Computed values

cubic ScTaMo₄ (F4̄3m), lead substitutional on tantalum, site fraction 1/4
functional: DFT (PBE)
cell length a: 7.529 Å
mean dopant-site bond length (CN = 16): 3.187 Å
relative change in volume per atom: 1.131 %